- Ag5Zn2In2 in P-1: DFT-r2SCAN Re(ε) at 633 nm -24, absorptive part ε_2 of the complex permittivity for 633 nm light 17